Computed values

We ran r2SCAN on Ne_{i} in AlB2-type TiB2 and found that its binding energy E_b of one inserted Ne atom is -10.67 eV, its volume occupied by a single inserted Ne atom is 15.2 Å3 and its difference in total cell magnetic moment (with minus without one interstitial Ne atom) is 0.00 Bohr magnetons.